First-principles data

ωB97X-D3(BJ) predicts that the protonolysis reaction ZrCl4(g) + CH3CH2OH(g) → Zr(CH3CH2O)Cl3(g) + HCl(g) has a bond length r(Zr–Cl) (reactant 1, reacting bond) of 2.31 Å, a Zr–Cl Mayer bond order in the first reactant (reacting bond) of 1.12, a Hirshfeld partial charge on the Zr atom of the first reactant of 0.63 e, a second reactant's reacting H–O bond length of 0.96 Å and a Mayer bond index for the H-O bond that reacts in the second reactant of 0.98.